First-principles data

r²SCAN predicts that TiW7O16 (space group P1) has a mean distance from W to its 7 nearest neighbours of 2.072 Å.